First-principles data

[r²SCAN+D3(BJ)-ATM] CuCdAlS3 (Cm), (010) surface, 3.8 Å film: conduction band minimum below the vacuum level = 3.37 eV